Calculated properties

Task: estimate the PBEsol result for La₂PdAgGe₂ [P6̄m2, hexagonal].
Answer: elastic constant C33 82.55 GPa, elastic constant C44 34.42 GPa, isotropic Poisson ratio (VRH) 0.337, longitudinal wave speed cL in a polycrystal 4.015 km/s, speed of sound (shear waves, polycrystal) 1.991 km/s and Debye temperature from elastic wave velocities 234.4 K

Q: What does PBEsol give for Mg2Sc2Cu [I4/mmm]?
A: The elastic constant C33 is 60.44 GPa, the elastic constant C44 is 53.04 GPa, the isotropic Poisson ratio (VRH) is 0.281, the longitudinal wave speed cL in a polycrystal is 5.378 km/s, the speed of sound (shear waves, polycrystal) is 2.966 km/s and the Debye temperature from elastic wave velocities is 361.0 K.

Q: What does PBEsol give for Mo₄Co₃ [P6/mmm, hexagonal]?
A: The elastic constant C33 is 605.9 GPa, the elastic constant C44 is 117.1 GPa and the isotropic Poisson ratio (VRH) is 0.307.

Q: What does PBEsol give for V4WIr5 [P4/mmm]?
A: The elastic constant C33 is 455.6 GPa, the elastic constant C44 is 175.5 GPa, the isotropic Poisson ratio (VRH) is 0.300, the longitudinal wave speed cL in a polycrystal is 5.560 km/s, the speed of sound (shear waves, polycrystal) is 2.974 km/s and the Debye temperature from elastic wave velocities is 413.3 K.

Task: estimate the PBEsol result for TiPt₂Cu [I4/mmm, tetragonal].
Answer: elastic constant C33 322.1 GPa, elastic constant C44 121.8 GPa and isotropic Poisson ratio (VRH) 0.312

Task: estimate the rev-vdW-DF2 result for ZrHf₂S₆ [P3̄1m, trigonal].
Answer: elastic constant C33 40.19 GPa, elastic constant C44 11.28 GPa and isotropic Poisson ratio (VRH) 0.214

Task: estimate the PBEsol result for Ba8La [I4/mmm].
Answer: elastic constant C33 13.33 GPa, elastic constant C44 11.51 GPa, isotropic Poisson ratio (VRH) 0.237, longitudinal wave speed cL in a polycrystal 2.031 km/s, speed of sound (shear waves, polycrystal) 1.192 km/s and Debye temperature from elastic wave velocities 104.2 K

Task: estimate the r2SCAN result for Cs₂K₂CdAs₂ [R3̄m, rhombohedral].
Answer: elastic constant C33 33.11 GPa, elastic constant C44 3.38 GPa, isotropic Poisson ratio (VRH) 0.325, longitudinal wave speed cL in a polycrystal 2.572 km/s, speed of sound (shear waves, polycrystal) 1.309 km/s and Debye temperature from elastic wave velocities 123.9 K